We ran r2SCAN molecular dynamics on the recoil ejection of HfF4 from the surface of fluorinated m-HfO2 (001) slab, 7.6 bridging F/nm², then 0.9/nm² O each exchanged for 2 F (12.74 eV recoil along the outward surface normal applied to HfF4 as a unit, bridging ligands included, 3 Hf-O and 3 F-Hf surface bonds, Hf 1.70 Å beneath the topmost atom, 1.06 nm² supercell, T = 0 K, single MD trajectory) (remark: may be off, as the trajectory didn't conserve energy well) and found that its displacement of the most displaced slab atom as the departing HfF4 clears the surface is 0.75 Å. We ran LAK with a full core hole on r2SCAN geometries on an O atom (of a hydroxyl; neighbours Zn at 2.09 Å (which has 4 O), In at 2.19 Å (6 O), In at 2.34 Å (6 O); H at 0.986 Å; 0.99 Å from the defect) at interstitial H (charge +1; as a hydroxyl; nearest metals Zn at 2.4 Å, Zn at 2.4 Å, Zn at 2.6 Å, In at 2.6 Å and In at 2.9 Å) in amorphous In-Zn oxide (In:Zn = 1:3) (1 eV broadening, energy scale calibrated to ZnO's measured peak) (remark: such values missed their lab check; a learned potential made the glass) and found that its rising-edge energy at 0.25 Mb in the O K-edge absorption spectrum is 533.62 eV, its O K-edge XAS centroid (528–548 eV) is 539.25 eV, its oxygen K-edge absorption peak energy (1st of 3 peaks) is 535.8 eV, its photon energy of O K-edge absorption peak 2 of 3 is 539.0 eV and its E_peak (O K-edge absorption, peak 3 of 3) is 543.6 eV. When gaseous Mo(O)Me (name: methyloxomolybdenum) is calculated with G0W0@ωB97X-D3(BJ)//ωB97X-D3(BJ) (remark: not checked against measurements), the ionisation energy of occupied level 7, counted from the highest, degenerate levels grouped is 12.8 eV, the ionisation energy of occupied level 8, counted from the highest, degenerate levels grouped is 13.1 eV, the ionisation energy of occupied level 9, counted from the highest, degenerate levels grouped is 13.2 eV, the ionisation energy of occupied level 10, counted from the highest, degenerate levels grouped is 14.1 eV, the ionisation energy of occupied level 11, counted from the highest, degenerate levels grouped is 14.2 eV and the ionisation energy of occupied level 12, counted from the highest, degenerate levels grouped is 14.3 eV. When Cl on O's site next to Ga on Zr's site in monoclinic ZrO2 (P21/c) (charge -1, spin 1/2, on the O site with 3 Zr at a mean 2.09 Å, about C1 symmetry, nucleus: Zr with 7 O at 2.05 to 2.30 Å, 3.29 Å from the atom with the most spin) is calculated with r2SCAN on HSE06 geometries (remark: this charge is never the stable one), the Voronoi spin population of the atom is 0.042 electrons. We ran PBE0-D3(BJ) on r2SCAN+rVV10 geometries on the reaction Si-N + H2 → Si-H + H-N of one molecule with one Si-N bond in glassy Hf2Si2O5N2 (at one 1.74 Å bond picked as typical, with the attacked Si bonded to 1 O and 3 N, and the leaving N to 2 Si and 1 Hf at angles of 91° and 138° to the bond) (remark: the same calculation in r2SCAN+rVV10 missed its lab check on reaction energies; a learned potential made the glass; the search is unsure in glasses with a metal; the attacked bond doesn't fully break) and found that its net reaction energy E_rxn (reference: molecule in vacuum and empty glass matrix, negative values favorable) is 1.05 eV. We ran LAK on r2SCAN geometries on an In atom (bonded to 6 O; 3.90 Å from the defect) at interstitial H (charge +1; as a hydroxyl; nearest metals Zn at 2.5 Å, In at 2.5 Å, In at 2.8 Å, In at 2.9 Å and Ga at 2.9 Å) in amorphous In-Ga-Zn oxide (In:Ga:Zn = 3:1:2) (remark: such values missed their lab check, which had only other elements; a learned potential made the glass) and found that its C_Q (e²qQ/h) of ¹¹⁵In is -129 MHz. When TS1 for Si–O cleavage by HF in the SiGe cluster model SiH2(GeH3)-OH in aqueous solution (3 further explicit waters, etchant at 1 mol/L, associative path; at this point: Si-F forms and 2 H transfers) is calculated with B3LYP-D4/C-PCM, the interatomic distance r(Si-O) for the bond to the departing group is 1.781 Å, the abs(ν_imag) is 554 1/cm, the d(Si–F) of the forming bond is 1.943 Å and the ∠(incoming group···central atom–leaving group) is 172 °. When the recoil ejection of H from the surface of Si(111), with one H on each top Si atom, then modified (added HF: 5.2 per nm²) (kick along the outward normal to the H atom, which has 1 H-Si bond to the surface and lies 1.44 Å below the highest atom, 1.15 nm² cell at 0 K, one trajectory after a recoil of 4.168 eV) is calculated with r2SCAN molecular dynamics, the normal translational energy En of H at time 1.95 fs is 3.59 eV, the normal translational energy En of H at time 4.16 fs is 2.28 eV, the normal translational energy En of H at time 6.98 fs is 0.99 eV, the normal translational energy En of H at time 11.44 fs is 0.35 eV, the normal translational energy En of H at time 20.12 fs is 0.07 eV and the normal translational energy En of H at time 43.15 fs is 0.02 eV. We ran HSE06 ΔSCF on r2SCAN geometries on an O atom (neighbours Zn at 1.94 Å (which has 4 O), Ga at 1.95 Å (5 O), Zn at 2.00 Å (5 O), Zn at 2.06 Å (5 O)) in a-GaZnO (Ga:Zn = 1:2) (sample 3, generated by quenching, no defect introduced) (remark: not checked against measurements; a learned potential made the glass) and found that its O 1s binding energy relative to the average for oxygen in the defect-free film is -0.56 eV. When the reaction O-H* + O-Mn(C5H5)* → (O)2Mn* + CpH (later ligand exchange; following O-H* + MnCp2 → O-Mn(C5H5)* + CpH; the grafted Mn is bonded to one O and one OH of the surface) on amorphous SiO2 surface with an OH density of 4.1 nm⁻² (A = 1.45 nm² per surface cell) is calculated with transition-state theory on rev-vdW-DF2//r2SCAN+rVV10 (remark: r2SCAN+rVV10 missed its lab check on barriers; one patch of a glass that a learned potential made; the products lie above the transition state), the log₁₀ of the first-order rate constant for barrier crossing at 100 °C, in s⁻¹ is 7.1, the log₁₀ of the first-order rate constant for barrier crossing at 200 °C, in s⁻¹ is 8.3, the log₁₀ of the first-order rate constant for barrier crossing at 300 °C, in s⁻¹ is 9.0 and the log₁₀ of the first-order rate constant for barrier crossing at 400 °C, in s⁻¹ is 9.6. When Al-site Ir (IrAl) in wurtzite aluminum nitride (P63mc, #186) (spin state with total moment 3 μB for defect charge -1 and 2 μB for defect charge -2) is calculated with DFT (r2SCAN), the mass-weighted lattice relaxation ΔQ between the -1 and -2 charge states is 5.08 amu^½ Å and the largest atom displacement on changing charge state, -1/-2 is 0.34 Å. When the reaction Rh(cod)(Cp)* → Rh(cod)* + (Cp)* on Rh(100) (cod: 1,5-cyclooctadiene) is calculated with optB88-vdW//rev-vdW-DF2 (remark: this method puts whole depositions too far uphill), the surface reaction energy ΔE, each adsorbate in its own cell is -2.57 eV. When the band of the wag of NH2 bonded to Mo (mixed with the torsion of NH2 bonded to Mo; one mode per cell) at the reacting site after the step N-MoF5* + NH3 → N-MoF4(NH2)* + HF (earlier: MoF6 binds at N-H and loses F as HF; one surface proton had also moved) on β-Si3N4(0001) with NH2 and NH coverages of 6.0 and 6.0 nm⁻² (in-plane cell area of 1.5 nm²) is calculated with DFT (PBEsol) (remark: not checked against measurements; the product may have lower forms; rough, from few k-points), the absolute IR intensity A per cell (E ∥ surface, both directions summed) is 350 km/mol. We ran DFT (r2SCAN) on interstitial Cd (Cd_i) in Ni3Si (trinickel silicide) (Pm-3m, #221) (remark: not checked against measurements; it pushes an atom of Ni off its site) and found that its heat of solution of Cd from bulk cadmium is 5.40 eV. When interstitial Fe in InAl3P4 (P-43m) (an ordered alloy) is calculated with r2SCAN with HSE06 band edges (remark: a lower state may be missing), the lowest charge state that is stable is 0.00 e. We ran HISS on an N dangling bond (backed by two Si) with added OH near the interface of nitrided SiO2 on Si(001) (2.0 Å into the a-SiO2 from interface 2) (remark: one site in one model; the site was built around H, so may be tight; a lower structure may be missing; not checked against measurements) and found that its free-radical OH binding energy (positive for binding), total charge 0 unchanged is 2.50 eV, its energy released on binding a free OH radical, EF at the VBM of Si is 2.50 eV, its energy to remove the bound OH as a free radical, with EF at mid-gap of Si is 1.84 eV and its energy released on binding a free OH radical, Fermi level at the conduction band minimum of Si is 1.14 eV. We ran RPBE on rescaled r2SCAN geometries on a free-standing 1.13 nm thick (10-10) film of VSi2 (vanadium disilicide) (P6222, #180) (17 atomic planes thick, silicon outermost on each side, initially 0.64 Å from the silicon plane beneath) (remark: not checked against measurements) and found that its E − E_bulk per atom (0 K, μ of excess atoms set to that of diamond-cubic Si) is 0.252 eV per atom and its 0 K surface excess energy per nominal area with a diamond-cubic silicon reservoir for off-stoichiometric atoms is 1.79 J/m2. When an ordered monolayer of the amine C10H6F17N (R-NH2 → RNH2*, R = 1H,1H,2H,2H-perfluorodecyl) on bare Re(0001) surface (areal density 3.05 nm⁻², 1-molecule supercell) is calculated with rev-vdW-DF2, the count of tail torsion angles in the gauche state is 1 per cell, the mean number of surface anchoring bonds is 1 per molecule and the length of the bond between the molecule's nitrogen atom and the surface rhenium atom is 2.34 Å. We ran LDA on rescaled PBEsol geometries on the (30-32) surface of Co (P63/mmc) (unreconstructed, terrace ending in a close pair of planes, vicinal to (10-11), second lowest-energy edge termination in PBEsol, whose least coordinated atom is Co with 6 neighbours) (remark: not checked against measurements) and found that its E_surf is 3.4 J/m2. Experiment gives Co (Fm-3m) a mean surface energy of 2.282 J/m² (high temperature, near melting point). When an ordered monolayer of the aminosilane C15H35NOSi (O-H* + R-SiMe2(NMe2) → O-SiMe2R* + HNMe2, R = 11-hydroxyundecyl) on fully OH-capped 4H-SiC(0001) surface, one OH per topmost Si is calculated with r2SCAN+rVV10 on rev-vdW-DF2 geometries (remark: not checked against measurements; on the hexagonally stacked one of this polytype's two terraces; a small difference, which magnifies errors; at one density or more, the reference surface relaxed to a lower form), the differential reaction energy per molecule from 2.04 to 2.44 molecules/nm² (negative = favorable) is -0.9 eV. We ran r2SCAN+rVV10 on a Ge DB backed by three O atoms near the Ge(001)/GeO2 interface (3.7 Å into the amorphous GeO2 from interface 2, total charge 0, reaction: Ge-H + HCl → Ge-Cl + H2) (remark: one path at one site in one model; an end point may not be fully relaxed; the reactants have a lower arrangement; not checked against measurements) and found that its Ea,fwd is 2.34 eV and its energy change of the reaction (products minus reactants) is 0.33 eV. We ran ωB97X-D3(BJ) on gaseous Zr(NMe2)3(OSiH3)⁻ (doublet, anion of: tris(dimethylamido)(siloxo)zirconium) (remark: the ion is at best metastable) and found that its θ_max(N–Zr–O) is 133 °. When a surface Al atom (bonded to 3 O, and to Cl of the adsorbate; 0.2 Å below the adsorbate-free surface's top heavy atom) beside reacted ZrCl4 (split into Cl3Zr (on Al and O) and Cl (on Al)) on bare amorphous Al2O3 (coverage 0.90 per nm²) is calculated with HSE06 ΔSCF on r2SCAN+rVV10 geometries (remark: its lab check passed, but had no case like this; one small patch, and a learned potential made the glass; other products may be lower), the XPS chemical shift of Al 2p3/2 from the substrate component is 0.54 eV. When a surface Ti atom (bonded to 9 Ti, and to N of the adsorbate; level with the adsorbate-free surface's top heavy atom) beside the adsorbed product of the step N2H4 → NHNH2* + H* (N2H4 dissociates at a bond to H) on clean Ti(0001) surface (adsorbed at a surface density of 0.84 × 10¹⁴ per cm²) is calculated with r2SCAN+rVV10 (remark: the product may have lower forms), the minimum bond distance r_min(Ti–Ti) is 2.78 Å, the maximum Ti–Ti bond length is 2.98 Å and the Ti(surface)-N(adsorbate) bond distance is 2.15 Å. We ran ωB97M-V//ωB97X-D3(BJ) on gaseous Fe(acac)3 (name: tris(acetylacetonato)iron) and found that its adiabatic electron affinity EA_ad is 1.98 eV. When an isolated slab with 6 metal-atom layers built from bulk P21/c ZrO2 in the (-111) orientation (2 H2O adsorbed on each face and 2 Gd for Zr with 1 V_O, all per 44 Å² cell, dopants in the first cation plane at a face) is calculated with one-shot HSE06 on r2SCAN+rVV10 orbitals and geometries (remark: the same calculation in r2SCAN+rVV10 missed its lab check), the segregation energy referenced to dopants in the middle of the film (negative when segregation is favored) is -0.898 eV per Gd. We ran PBEsol + non-self-consistent spin-orbit coupling on rescaled r2SCAN geometries on a free-standing 0.59 nm thick (001) film of TaAs (tantalum arsenide) (I41md, #109) (4 atomic planes, different top and bottom terminations (top: Ta), ordered array of 8.4 N adatoms per nm² on the upper surface) and found that its DOS(EF) normalised by the number of atoms in the conductor is 1.12 states/(eV atom). When the W–F complex (W_In–F_i) in InGaZnO4 (IGZO) (P2/m, #10) (Ga and Zn ordered in rows, charge +1, spin 1/2, on the In site with 6 O at a mean 2.19 Å, about Cs symmetry, nucleus: O with 1 Zn at 2.05 Å, 1 W at 2.08 Å and 2 In at 2.13 to 2.19 Å, 2.08 Å from the atom with the most spin, mean of 2 alike) is calculated with PBEsol on HSE06 geometries (remark: sensitive to the k-mesh), the isotropic part of the ¹⁷O hyperfine tensor is -7.21 MHz, the anisotropic part b of the ¹⁷O hyperfine interaction (A∥ = a_iso + 2b) is -2.99 MHz, the CQ(¹⁷O) is -0.55 MHz and the Voronoi spin population of the atom is 0.038 electrons. We ran ωB97M-V//ωB97X-D3(BJ) on the gas-phase protolysis MnCp2 + CH3OH → Mn(CH3O)Cp + CpH (remark: this method missed its lab check on transition metals' reaction enthalpies; a ground state's spin is unsure) and found that its enthalpy of reaction at 298 K is 46.7 kJ mol⁻¹, its Gibbs free energy of reaction at 100 °C and 1 bar is 35.6 kJ mol⁻¹, its Gibbs free energy of reaction at 200 °C and 1 bar is 32.9 kJ mol⁻¹, its Gibbs free energy of reaction at 300 °C and 1 bar is 30.4 kJ mol⁻¹ and its Gibbs free energy of reaction at 400 °C and 1 bar is 28.0 kJ mol⁻¹. We ran RPBE on the Σ5 (110)/(7-10)[001] asymmetric tilt grain boundary in bcc Fe (remark: not checked against measurements) and found that its W_sep (work of separation) is 2.83 J/m2. We ran LAK ΔSCF on r2SCAN geometries on an O atom (of a hydroxyl; neighbours Zn at 1.90 Å (which has 4 O), Zn at 2.06 Å (4 O), In at 2.32 Å (6 O); H at 1.008 Å; 1.01 Å from the defect) at interstitial H (charge +1; as a hydroxyl; nearest metals Zn at 2.4 Å, Zn at 2.6 Å, Zn at 2.8 Å, Ga at 2.9 Å and In at 3.0 Å) in amorphous In-Ga-Zn oxide (In:Ga:Zn = 1:1:2) (remark: a learned potential made the glass; includes a lasting rearrangement of the glass; without the cell's charged background, about 0.2 eV higher per unit of positive charge) and found that its O 1s binding energy relative to the average for oxygen in the defect-free film is 1.59 eV. When the aqueous cleavage of the Ge-Ge bond of GeH2(GeH3)-GeH3 (a cluster model of germanium) by HF2⁻ (1 further explicit water, etchant at 1 mol/L, direct path with no adduct) is calculated with PBE0-D3(BJ)/SMD//B3LYP-D4 (remark: this method missed its lab check; a lower path may exist; with so few waters the barrier may be far off; ωB97M-V's barriers for Ge and SiGe are far above those from measured etch rates), the ΔG‡(25 °C, largest rise from reactants or any earlier minimum) is 151.4 kJ mol⁻¹ and the lg(k/s⁻¹) per bond from Eyring theory at 25 °C and c(etchant) = 1 mol/L is -13.7.